Computed values

Compound; Symmetry; Case; Functional; Formation energy [eV atom⁻¹]
CrRuTe3; Pmn21; -; r2SCAN+rVV10; -0.36
Ba8Mn4Ta2Sb2O23; I-4m2; -; r²SCAN; -2.71
SrMo2O6; P21/c, monoclinic; -; r²SCAN; -2.43
CuSn2Bi3; P4bm; -; r2SCAN+rVV10; 0.10
Zn2Mn2Nb2O9; P-3c1, trigonal; -; r2SCAN+U; -2.42
LaHfNbO5; Cmc21, orthorhombic; -; r²SCAN; -3.44
W6Mn23; Fm-3m, cubic; spin-unpolarized; r²SCAN; 0.43
Na2RhH2; I4/mmm, tetragonal; -; r2SCAN+rVV10; -0.12
In4C3PH11F12; Cm, monoclinic; -; r²SCAN; -1.51
Na4MnO4; P-421c, tetragonal; -; r2SCAN+U; -1.66
Ta2O3; R-3, rhombohedral; -; r²SCAN; -2.60
Ca2MnGeO6; P21/c; -; r²SCAN; -2.55
ReCoCu2AuGe; I4/mmm, tetragonal; -; r²SCAN; 0.13
Bi2MnSnS6; Pnnm, orthorhombic; -; r2SCAN+rVV10; -0.54
VCu2Zn; Pmma, orthorhombic; -; r²SCAN; -0.05
BaIn2Ge2As2; P-3m1, trigonal; -; r2SCAN+rVV10; -0.53
Ir2SnGe; Pmmn, orthorhombic; -; r²SCAN; -0.31
Mn2ZnGa; P4/mmm, tetragonal; -; r²SCAN; -0.15
ZrNb2O5; P-1, triclinic; -; r²SCAN; -2.95
VMoF8; P21; -; r2SCAN+U+rVV10; -2.84
Mn3Se2S; P-3m1, trigonal; -; r2SCAN+rVV10; -0.96
Li3Ca2SbO6; C2/m, monoclinic; -; r²SCAN; -2.40
WMoN4; F-43m, cubic; -; r²SCAN; -0.20
BiRhRuO6; Pmn21, orthorhombic; -; r2SCAN+rVV10; -1.12